Calculated properties

compound; space group; functional; result
LaCuGa2; R-3m; HSE06; "density of states within about 0.2 eV of the Fermi level 0.377 states/eV per atom; mean Fermi velocity 6.738 10⁵ m/s; shear modulus (Hill average) 46.72 GPa; Young's modulus (Hill average) 115.9 GPa; elastic constant C11 151.1 GPa; elastic constant C12 41.96 GPa"
ordered TaTiGe0.5Si0.5; P4mm; LAK; volume 16.3 Å³ per atom
ZrPt2Se4Te2; P3m1; rVV10; lowest optical phonon at the zone centre (negative if imaginary) 24.56 cm⁻¹
Ga4InN3As2; R3m; PET-OMAD-S (machine-learned potential); "elastic constant C44 37.03 GPa; Poisson's ratio (Hill average) 0.337; Vickers hardness (empirical estimate) 5.559 GPa; longitudinal speed of sound in a polycrystal 5.014 km/s; transverse speed of sound in a polycrystal 2.487 km/s; elastic Debye temperature 327.5 K"